{"compound": "α-quartz SiO2", "space_group": "P3221", "system": "Mg on Si's site next to P on Si's site, charge -1", "method": "DFT-r2SCAN", "Q_Si (Bader, single atom at r = 4.1 Å from the defect centre) [e]": 3.21, "Q_O (Bader, single atom at r = 4.5 Å from the defect centre) [e]": -1.62, "Q_Si (Bader, single atom at r = 4.5 Å from the defect centre) [e]": 3.23}